Computed values

compound; symmetry; case; method; remark; surface energy [J/m²]
tetragonal Hf4C3N(110); No. 123; thickness t = 11.4 Å; rev-vdW-DF2; doubtful: it includes the strain energy of another functional's geometry; 2.12
tetragonal Al4RhRu3(110); No. 123; thickness t = 8.4 Å; PBEsol; -; 2.50
orthorhombic NiMo2W3(010); No. 38; thickness t = 9.7 Å; PBEsol; -; 3.39
L12 CuAu3(311); -; thickness t = 7.2 Å; SevenNet-0 (machine-learned potential); -; 0.89
Cs2LiIrBr6; P-3m1; (11-20) surface, 14.9 Å film; PET-OMAD-S (machine-learned potential); -; 0.14
HgZn4S3Te2; R3m; (11-20) surface, 8.1 Å film; SevenNet-l3i5 (machine-learned potential); -; 0.15
tetragonal AgZrMg(100); No. 129; thickness t = 11.5 Å; optB88-vdW; doubtful: it includes the strain energy of another functional's geometry; 1.51
tetragonal In2Ir2Sr(100); No. 139; thickness t = 4.5 Å; LDA; doubtful: it includes the strain energy of another functional's geometry; 1.31
hexagonal In3ZrHf3(0001); No. 176; thickness t = 10.0 Å; HISS; doubtful: it includes the strain energy of another functional's geometry; 1.39
rhombohedral ordered Cd0.25Zn0.75Se0.5Te0.5(11-20); No. 160; thickness t = 4.2 Å; vdW-DF3-opt1; doubtful: it includes the strain energy of another functional's geometry; 0.35
CaSe2O5; C2/c; (001) surface, 13.4 Å film; rev-vdW-DF2; doubtful: it includes the strain energy of another functional's geometry; 0.33
tetragonal GaAuSr4(110); No. 123; thickness t = 5.4 Å; WC; doubtful: it includes the strain energy of another functional's geometry; 0.63
La3Au2Si4; C2/m; (001) surface, 8.3 Å film; PBEsol; -; 1.20
monoclinic indium(I) selenide(001); No. 12; thickness t = 12.2 Å; HSE06; doubtful: it includes the strain energy of another functional's geometry; 0.20
tetragonal RhTa4(110); No. 87; thickness t = 10.1 Å; r2SCAN; -; 3.53
hexagonal AlV3Nb2(10-10); No. 194; thickness t = 4.2 Å; SG4; doubtful: it includes the strain energy of another functional's geometry; 2.83
monoclinic ordered Bi2Se0.5Te2.5(010); No. 12; thickness t = 4.3 Å; SevenNet-0 (machine-learned potential); -; 0.16
rhombohedral In2Au4MgCa(11-20); No. 166; thickness t = 7.1 Å; PET-OMat-S (machine-learned potential); -; 0.60
monoclinic VNb2Ta3C6(010); No. 12; thickness t = 9.3 Å; BEEF-vdW; doubtful: it includes the strain energy of another functional's geometry; 3.24
tetragonal Zr4N3(100); No. 139; thickness t = 6.8 Å; r2SCAN; -; 1.59
KCNS; Pbcm; (010) surface, 13.1 Å film; PET-OMat-S (machine-learned potential); -; 0.14
MgPb2SSe2; Imm2; (010) surface, 8.8 Å film; rSCAN; doubtful: it includes the strain energy of another functional's geometry; 0.27
rhombohedral ordered Cd0.25Zn0.75S(11-20); No. 160; thickness t = 7.7 Å; r2SCAN; -; 0.44
orthorhombic In4PdIrBa2(010); No. 38; thickness t = 11.3 Å; SCAN+rVV10; doubtful: it includes the strain energy of another functional's geometry; 1.02
tetragonal MoNb5Ti2(100); No. 139; thickness t = 11.4 Å; r2SCAN; -; 2.17
rhombohedral Pb3MgS4(11-20); No. 166; thickness t = 6.1 Å; PET-MAD-S 1.6 (machine-learned potential); -; 0.60
monoclinic NiPt2Fe3(100); No. 12; thickness t = 19.2 Å; PET-OMat-S (machine-learned potential); -; 1.49
trigonal Bi2UO6(11-20); No. 164; thickness t = 3.9 Å; HSE06; -; 0.24
tetragonal ScSrAs(100); No. 139; thickness t = 8.7 Å; BEEF-vdW; doubtful: it includes the strain energy of another functional's geometry; 0.79
BaCaCdSb2; Cmc21; (100) surface, 9.4 Å film; r2SCAN+D3(BJ)-ATM; doubtful: it includes the strain energy of another functional's geometry; 0.81
monoclinic AgBaAsTe3(110); No. 11; thickness t = 3.9 Å; r2SCAN; -; 0.32
tetragonal BiAg5Mg4(110); No. 123; thickness t = 4.8 Å; PBEsol; -; 0.78